First-principles data

## ZrRuAl(10-10) in P-62m, hexagonal, 14.7 Å film
HSE12s results
work function: 3.86 eV

## Y$_2$CoAl$_4$Ge$_2$, (001) surface slab, about 10 Å thick (on the ordered crystal's own axes)
GGA-PBEsol results
work function: 2.84 eV

## Zr$_4$PdAg(101) in P4/mmm, tetragonal, 12.6 Å film
GGA-PBEsol results
work function: 3.41 eV

## V$_7$Si(100) in I4/mmm, tetragonal, 8.4 Å film
r²SCAN results
work function: 4.61 eV

## Pd$_3$Ni(100) in I4/mmm, tetragonal, 3.8 Å film
HSE results
work function: 4.59 eV

## In$_2$Ga$_4$Te$_5$Se, I replacing Te (site 3 of 5) in a sheet, 1 in 15
HSE results
remark: doubtful
work function: 3.72 eV

## Sn$_5$Te$_6$(110) in C2/m, monoclinic, 18.6 Å film
r²SCAN results
work function: 4.73 eV

## cerium disilicide(110) in I4$_1$/amd, tetragonal, 10.0 Å film
r2SCAN+SOC results
work function: 3.65 eV

## MgScNi(10-10) in P-62m, hexagonal, 6.1 Å film
r2SCAN+rVV10 results
work function: 3.39 eV

## tantalum diboride(100) in I4$_1$/amd, tetragonal, 6.4 Å film
BEEF-vdW results
work function: 5.40 eV
experimental value: TaB2 (P6/mmm): work function = 4.06 eV (extrapolated to 0 K from linear high-temperature dependence)

## Mg2Sc6N in Fm-3m, (111) surface, 15.7 Å film
HISS results
work function: 4.06 eV

## GaSb, (100) film, about 14 Å thick, with Bi for the outermost Sb
GGA-PBEsol results
work function: 4.19 eV

## ZrIrAs(100) in Imm2, orthorhombic, 4.1 Å film
r²SCAN results
work function: 4.35 eV

## NbMo in Fd-3m, (110) surface, 9.0 Å film
GGA-PBEsol results
work function: 4.50 eV

## Sc$_2$SbS(11-20) in R3m, rhombohedral, 3.7 Å film
HSEsol results
work function: 3.93 eV

## MgHfPtPd(110) in F-43m, cubic, 9.1 Å film
HISS results
work function: 4.13 eV

## Heusler MnFe$_2$Al(110), 7.9 Å film
GGA-PBEsol results
remark: not the ground state
work function: 4.85 eV

## LaNi$_4$Si$_2$(101) in I4/mcm, tetragonal, 10.3 Å film
HSE results
work function: 3.22 eV

## VTaCSe2 in P3m1, sheet, 1 layer
rVV10 results
remark: doubtful
work function: 4.93 eV

## monoclinic yttrium aluminum chloride (Y₄AlCl₅) in C2/m, (010) slab, slab thickness = 5.6 Å
HISS results
work function: 3.04 eV

## BaIn$_3$Bi, (100) surface slab, about 7 Å thick, with Ga for the outermost In
SOGGA results
work function: 3.18 eV

## Ta10Nb in C2/m, (001) surface, 14.2 Å film
SG4 results
work function: 3.69 eV

## La$_5$NS$_4$(11-20) in R-3m, rhombohedral, 7.9 Å film
GGA-PBEsol results
work function: 2.17 eV

## TiVMoCo(110) in P4mm, tetragonal, 4.3 Å film
optB86b-vdW results
work function: 4.49 eV

## RuRh$_2$Ga$_3$(101) in P4/mmm, tetragonal, 8.5 Å film
r2SCAN+D3(BJ) results
work function: 4.24 eV

## trititanium aluminide(10-10) in P6$_3$/mmc, hexagonal, 19.7 Å film
LAK results
work function: 3.56 eV

## Fe2Ni3Cu in P4/mmm, (110) surface, 7.0 Å film
r²SCAN results
work function: 4.64 eV

## Ba2Ag in P-3m1, (10-10) surface, 8.2 Å film
GGA-PBEsol results
work function: 2.33 eV

## NiAgCu4Al2 in R3m, (11-20) surface, 4.1 Å film
SG4 results
work function: 4.41 eV

## Ag2PO4 in Fddd, (001) surface, 11.8 Å film
DFT-LDA results
work function: 7.45 eV

## Ir$_2$PdGa$_3$(110) in P4/mmm, tetragonal, 6.2 Å film
HISS results
work function: 4.90 eV

## Zr$_4$InC$_2$S(11-20) in P-6m2, hexagonal, 5.0 Å film
r²SCAN results
work function: 3.45 eV